Simulation summary

As measured, unstrained InP (F-43m) has a shear modulus of 33 GPa and a Young's modulus of 95 GPa (polycrystal). With CHGNet 0.3.0 (machine-learned potential), we obtain for InP [P6_3mc] (lattice parameters set to InAs values) a shear modulus (Hill average) of 13.55 GPa, a Young's modulus (Hill average) of 35.54 GPa, an elastic constant C11 of 49.87 GPa, an elastic constant C12 of 24.53 GPa, an elastic constant C13 of 21.30 GPa and an elastic constant C33 of 48.61 GPa.

When unstrained GaSb (phase not stated) is measured, the shear modulus is 34.2 GPa (isotropic average). When unstrained GaSb (sphalerite, F-43m) is measured, the Young's modulus is 76 GPa. Calculations on wurtzite GaSb (lattice parameters set to AlSb values) with PBE yield a shear modulus (Hill average) of 28.11 GPa, a Young's modulus (Hill average) of 69.16 GPa, an elastic constant C11 of 83.49 GPa, an elastic constant C12 of 26.34 GPa, an elastic constant C13 of 17.00 GPa and an elastic constant C33 of 97.27 GPa.

With SevenNet-l3i5 (machine-learned potential), we obtain for Sn4CuAu2Co [P2/m] a shear modulus (Hill average) of 20.41 GPa, a Young's modulus (Hill average) of 56.55 GPa, a Poisson's ratio (Hill average) of 0.385, a longitudinal speed of sound in a polycrystal of 3.314 km/s, a transverse speed of sound in a polycrystal of 1.432 km/s and an elastic Debye temperature of 175.5 K.

Calculations on Ir2Pt2SiGe3 [Pm] with MACE-MPA-0 (machine-learned potential) yield a shear modulus (Hill average) of 67.64 GPa and a Young's modulus (Hill average) of 180.3 GPa.

Calculations on Zn3NCl3 [Pm-3m] with PET-OMat-S (machine-learned potential) yield a shear modulus (Hill average) of 43.67 GPa, a Young's modulus (Hill average) of 107.9 GPa, an elastic constant C11 of 121.6 GPa, an elastic constant C12 of 41.28 GPa and an elastic constant C44 of 46.18 GPa.

With MACE-MPA-0 (machine-learned potential), we obtain for AuNaClBr [R3m] a shear modulus (Hill average) of 3.84 GPa, a Young's modulus (Hill average) of 10.91 GPa, an elastic constant C11 of 48.47 GPa, an elastic constant C12 of 39.81 GPa, an elastic constant C13 of 11.08 GPa and an elastic constant C33 of 21.16 GPa.

Calculations on YSc2N3 [P-3m1] with PET-OMat-S (machine-learned potential) yield a shear modulus (Hill average) of 134.0 GPa, a Young's modulus (Hill average) of 321.0 GPa, an elastic constant C11 of 355.9 GPa, an elastic constant C12 of 92.86 GPa, an elastic constant C13 of 80.66 GPa and an elastic constant C33 of 373.5 GPa.

Calculations on TaScO4 [P2_1] with MACE-MPA-0 (machine-learned potential) yield a shear modulus (Hill average) of 93.44 GPa, a Young's modulus (Hill average) of 243.1 GPa, a Poisson's ratio (Hill average) of 0.301, a longitudinal speed of sound in a polycrystal of 6.766 km/s, a transverse speed of sound in a polycrystal of 3.611 km/s and an elastic Debye temperature of 536.8 K.

Calculations on SnRbCsF6 [P-3m1] (ordered P-3m1 structure with 100% unlike-atom pairs) with LDA yield a shear modulus (Hill average) of 17.00 GPa, a Young's modulus (Hill average) of 43.85 GPa and an energy relative to the P3m1 order of 0.076 meV/atom.

Calculations on Al2PN [P-4m2] with PBE yield a shear modulus (Hill average) of 62.71 GPa, a Young's modulus (Hill average) of 159.9 GPa, an elastic constant C11 of 201.6 GPa, an elastic constant C12 of 63.35 GPa, an elastic constant C13 of 94.39 GPa and an elastic constant C33 of 157.2 GPa.

With PET-MAD-S 1.6 (machine-learned potential), we obtain for TaWO4 [Cmmm] a shear modulus (Hill average) of 123.4 GPa and a Young's modulus (Hill average) of 322.4 GPa.

Calculations on NbHfC2 [Fmmm] with PET-OMat-S (machine-learned potential) yield a shear modulus (Hill average) of 173.9 GPa, a Young's modulus (Hill average) of 425.8 GPa, a highest zone-centre vibration of the computed cell of 657.0 cm⁻¹ and an energy relative to the Pmmn order of -0.952 meV/atom.